Computed values

1. amorphous InGaZnO4 of low density (5.53 g/cm³), In atom (bonded to 6 O; 3.95 Å from the defect) at an O vacancy (charge +2; the missing O was bonded to 2 In, 1 Ga and 1 Zn; nearest metals Zn at 2.2 Å, In at 2.5 Å, In at 2.6 Å, Ga at 3.0 Å and Ga at 3.3 Å): r2SCAN (remark: such values missed their lab check, which had only other elements; a learned potential made the glass; includes a lasting rearrangement of the glass) quadrupole coupling C_Q of ¹¹⁵In -128 MHz, field-gradient asymmetry η 0.74
2. bare W(110) surface, reaction Hf(OiPr)4 → C12H27HfO4* + H* (by C-H scission; Hf(OiPr)4 = tetraisopropoxohafnium) at a full inhibitor layer of acetic acid (bound by AcOH → C2H3O2* + ½ H2; 7.4 per nm²), less one molecule per cell,, 1.48 nm² cell: optB88-vdW//r2SCAN+rVV10 (remark: not checked against measurements) transition-state energy (relative to the separated reactants) 1.69 eV, activation barrier (from the adsorbed state) 2.71 eV, shift of the transition-state energy by the inhibitor (inhibited less uninhibited surface, each at its best site) 4.55 eV, reaction energy (from the separated reactants to the adsorbed products) 1.41 eV
3. second TS of aqueous Si–N bond scission by the HF/H3O⁺ pair in Si(NH2)3-N(CH3)2 (a molecular model of SiCN), 3 further explicit waters, etchant at 1 mol/L, its parts already together, associative path; at this point: Si-N breaks: B3LYP-D4/C-PCM Si-N distance (bond to the leaving group) 3.066 Å, magnitude of the imaginary frequency 35 cm-1
4. H-passivated Si0.5Ge0.5(100)-2×1 surface with one H atom per dimer atom, band of the Si-H stretch of SiH bonded to three Ge (one mode per cell) at the reacting site before the step Si-H* + HfCl4 → Si-HfCl3* + HCl, 1.2 nm² cell: r2SCAN+rVV10 (remark: one random arrangement of the alloy) mean length of the stretching bonds 1.492 Å, Cartesian force constant between the bond's two atoms (along the bond) 16.3 eV/Å²
5. Ir(CH2CHCH2)(CO)3 + O → Ir(CH2CHCH)(CO)3 + OH reaction with all species adsorbed on Ir(111): rev-vdW-DF2 C-H distance in the transition state (breaking bond) 1.40 Å, H-O distance in the transition state (forming bond) 1.22 Å, magnitude of the transition state's imaginary frequency (rigid slab) 1350 cm-1, net Bader charge on the adsorbate in the transition state -1.16 e, zero-point correction to the forward barrier -0.19 eV
6. NF3 on amorphous SiO2 with 4.1 OH/nm², coverage 0.69 per nm², reacted: split into NOF (with O from the surface, unbound) and 2 × F (on Si), 2 F-N bonds opened: rev-vdW-DF2//r2SCAN+rVV10 (remark: the same calculation in r2SCAN+rVV10 missed its lab check; one small patch, and a learned potential made the glass; the surface is metastable, as it has a lower form; other products may be lower) reactive adsorption energy from the gas (negative if exothermic) -4.42 eV
7. non-crystalline In–Ga–Zn oxide with [In]:[Ga]:[Zn] = 1:4:1, O atom (bonded to 3 Ga; 3.63 Å from the defect) at interstitial H (charge -1; as a hydroxyl; nearest metals Ga at 2.4 Å, Ga at 2.5 Å, In at 2.6 Å, Ga at 2.7 Å and In at 2.9 Å): r2SCAN (remark: such values missed their lab check; a learned potential made the glass; metals trap two of the electrons, and in HSE06 such forms are almost never as stable as charge +1; includes a lasting rearrangement of the glass) quadrupole coupling C_Q of ¹⁷O 5.04 MHz, field-gradient asymmetry η 0.26
8. the reaction HI* + Cl* → HCl* + I* on Mo(110) precovered with 8.9 Cl per nm², 1.12 nm² cell: rev-vdW-DF2 (remark: this method missed its lab check on clean surfaces' barriers; the layer rearranges into a higher form than its reference, and a lower one may exist) reverse activation barrier from the separately adsorbed products 0.92 eV
9. the reaction TiNI3* → TiI3* + N* on N/Ti-terminated TiN(100): harmonic transition-state theory on r2SCAN+rVV10//rev-vdW-DF2 (remark: the same calculation in rev-vdW-DF2 missed its lab check on barriers) log10 of the forward rate constant in s⁻¹ (200 °C) -20.7, log10 of the forward rate constant in s⁻¹ (300 °C) -14.7, log10 of the forward rate constant in s⁻¹ (400 °C) -10.5, log10 of the backward rate constant in s⁻¹ (300 °C, per site at unit coverages) 7.7
10. AlB2-type NbB2: r2SCAN with spin–orbit coupling (remark: not checked against measurements) Fermi surface area summed over both spins 50.5 Å⁻², mean Fermi velocity 9.21 ×10⁵ m/s, density of states at the Fermi level 0.332 states/(eV atom)
11. Ti_Al in Al3Sc(111) (Al/Sc-terminated, site depth 4.9 Å): rev-vdW-DF2 height of Ti above the clean surface's top atoms -4.89 Å, displacement of Ti from the lattice site 0.03 Å, distance from Ti to the nearest Al 2.83 Å, distance from Ti to the nearest Sc 2.93 Å, Bader charge of Ti 0.58 e, largest displacement of a host atom 0.10 Å
12. pristine Ru(0001) after an uptake of 4.0 H atoms nm⁻², recoil ejection of H from the surface, kick along the outward normal to the H atom, which has 3 H-Ru bonds to the surface and is outermost, 0.76 nm² cell at 0 K: r2SCAN molecular dynamics (remark: not checked against measurements) outward kinetic energy left to the H once it has escaped (estimated after a recoil of 3.101 eV) 0.08 eV, outward kinetic energy left to the H once it has escaped (estimated after a recoil of 4.529 eV) 1.51 eV
13. the gas-phase dissociation MoMeCl → MoCl + CH3: B2GP-PLYP-D3(BJ)//ωB97X-D3(BJ) (remark: not checked against measurements) bond dissociation energy at 0 K 2.32 eV
14. half-Heusler LiInSn, r2SCAN structure: HSE06 + Boltzmann transport with a constant mean free path (remark: the same calculation in r2SCAN missed its lab check; its Fermi surface is small, so slight doping could change this greatly) ordinary weak-field Hall coefficient at 295 K (negative if electron-like) -210 ×10⁻¹⁰ m³/C
15. (0001) surface of GaN, hydrogen-terminated away from the reaction site, reaction NH3(g) + CH3* → NH2* + CH4(g) (exchange with a surface group; the molecule's H atom bonds to the surface group's C atom, and the rest of the molecule stays on the surface) at a surface Sc atom next to Ga, H on three top atoms in four, a neighbouring Ga bears H, 1.05 nm² cell: RPBE//r2SCAN+rVV10 (remark: not checked against measurements) activation barrier (from the adsorbed state) 0.40 eV, transition-state energy (relative to the separated reactants) -0.83 eV, reverse barrier (from the adsorbed products) 1.04 eV
16. CoAl (space group Pm-3m), freestanding [100]-oriented nanowire, 1.27 nm in diameter,, 32 atoms per repeat, as Al16Co16: PBEsol largest atomic magnetic moment 1.27 μB, lowest atomic magnetic moment (negative if opposed to the largest) -0.11 μB, net sum of the atomic magnetic moments (per 32-atom cell) 5.08 μB
17. deposition of one formula unit of solid Ir4Si5 from the gaseous precursors 4 IrCl(CO)3 + 14 SiH3Cl with 9 SiCl2 + 12 CO + 21 H2 as gaseous by-products: ωB97M-V with measured sublimation enthalpies and rev-vdW-DF2's formation energy of the solid (remark: this method missed its lab check) reaction enthalpy at 298 K 6.99 eV
18. NO(ads) on HfN(100), mixed Hf–N termination, 1.03 nm² cell: harmonic free energies on r2SCAN+rVV10//rev-vdW-DF2 (remark: not checked against measurements; rough, and ignores reactions; a lower bound, as no denser layer was counted) equilibrium coverage (200 °C, under 10 Pa of NO) 7.8 per nm², equilibrium coverage (300 °C, under 10 Pa of NO) 7.8 per nm², equilibrium coverage (400 °C, under 10 Pa of NO) 7.8 per nm²
19. N on O's site in amorphous Ga-Zn oxide (Ga:Zn = 5:1), charge 0, with N bonded to Ga at 1.88 Å, Ga at 1.91 Å, Ga at 1.94 Å: r2SCAN (remark: a learned potential made the glass) Bader charge of that N -1.15 e
20. AlN (space group P6_3mc), edge-type threading dislocation, Burgers vector 1/3⟨11-20⟩, line along [0001], glide plane (1-100), core structure: 5/7 ring, dipole array with cores 18 Å apart: r2SCAN (remark: not checked against measurements; microscopy shows another core structure) smallest bond angle (at the core) 80 degrees, largest bond angle (at the core) 135 degrees
21. hcp Tl, r2SCAN structure: LAK mean Fermi velocity 12.7 ×10⁵ m/s
22. first transition state in the aqueous cleavage of the Hf-O bond of Hf(OH)3-OY(OH)2(H2O) (a cluster model of doped or mixed HfO2) by F⁻, 3 further explicit waters, etchant at 1 mol/L, a path on which the metal first binds the new group; at this point: Hf-F forms: B3LYP-D4/C-PCM Hf-O distance (bond to the leaving group) 2.140 Å, magnitude of the imaginary frequency 80 cm-1, Hf-F distance (forming bond) 3.156 Å, angle between the forming bond and the bond to the leaving group 75 degrees
23. gaseous V(NEtMe)⁺, quartet, rearranged, cation of: (ethylmethylamido)vanadium: ωB97X-D3(BJ) V-N distance 1.811 Å
24. H-covered Si(001)-(2×1) with rebonded SB step edges, apart from the reacting sites, reaction Si3H8(g) → Si2H5* + SiH3* (dissociative adsorption) at the two atoms of the upper terrace's last dimer (bare Si and bare Si), 4.73 nm² cell: transition-state theory on HSE06-D3(BJ)//r2SCAN+rVV10 with a ωB97M-V cluster correction (remark: r2SCAN+rVV10 missed its lab check on barriers) log10 of the rate of crossing the barrier in s⁻¹ (from the gas at 1 Torr, per free site, 400 °C) -0.3, log10 of the rate of crossing the barrier in s⁻¹ (from the gas at 1 Torr, per free site, 600 °C) -0.1, log10 of the rate of crossing the barrier in s⁻¹ (from the gas at 1 Torr, per free site, 800 °C) 0.1, log10 of the rate of crossing the barrier in s⁻¹ (from the gas at 1 Torr, per free site, 1000 °C) 0.3
25. O2CH⁻ formation via the gas-phase ion-pair process Li(O2CH) + e → O2CH⁻ + Li⁺ + e: r2SCAN-D4//ωB97X-D3(BJ) (remark: not checked against measurements) thermochemical threshold energy at 0 K 7.15 eV
26. a free-standing (110) film of 5 cation layers cut from cubic (Fm-3m) ZrO2, bare, held to its symmetry: r2SCAN on r2SCAN+rVV10 geometries (remark: not checked against measurements; keeps its phase only while its symmetry is held) surface energy (mean of both faces) 1.61 J/m², energy relative to the bulk monoclinic (P21/c) phase 899.7 meV per cation, magnitude of the difference between its faces' vacuum levels 0.00 eV
27. alpha-GaN, complex formed by the fluorine interstitial and the hydrogen interstitial, charge +1, spin 1/2, about C1 symmetry, nucleus: Ga with 4 N at 1.90 to 1.94 Å, 1.9 Å from the atom with the most spin: HSE06 (remark: a lower, rearranged state exists; the isotropic part lacks core polarization) isotropic ⁶⁹Ga hyperfine coupling a -83.2 MHz, axial ⁶⁹Ga hyperfine coupling b (A∥ = a + 2b) 3.43 MHz
28. polar Pca2₁ ZrO2 containing Zn on 6.25% of cation sites together with compensating O-site vacancies on 3.12% of O sites, stress-free, one quasi-random Zr30Zn2O62 cell, lowest unconstrained path found for polarization reversal in 32 formula units: PBEsol (remark: not checked against measurements) switching barrier 8.1 meV per formula unit
29. isolated H⁰–Co⁰ atom pair, lowest electronic state found, spin-unrestricted: scalar-relativistic r2SCAN expectation value of S² (0.05 Å apart) 2.00, expectation value of S² (0.07 Å apart) 2.00, expectation value of S² (0.1 Å apart) 2.00, expectation value of S² (0.125 Å apart) 2.00, expectation value of S² (0.15 Å apart) 2.00, expectation value of S² (0.2 Å apart) 2.00
30. the gas-phase addition Nb((CH3)3CN)(N(CH3)2)3 + HCl → Nb((CH3)3CNH)(N(CH3)2)3Cl: PBE0-D3(BJ)//ωB97X-D3(BJ) (remark: not checked against measurements) reaction enthalpy at 298 K -123.8 kJ/mol
31. monoclinic HfO2 (space group P21/c), Na on Hf's site, net spin 1 μB at charge 0 and 0 μB at charge -1, in a metastable form at charge -1: HSE06 (remark: the carrier changes its orbital on the way; one vibration describes it poorly; the host also self-traps holes; such barriers missed their lab check, and real ones can be far lower) Marcus capture barrier (hole capture at charge -1) 0.00 eV
32. the reaction CH2CCHC(CH2)O* → CH2CCHCCH2* + O* on Ni/Si-terminated NiSi(010) (axes b < a < c): RPBE//rev-vdW-DF2 (remark: not checked against measurements) reaction energy (each species adsorbed separately) -0.94 eV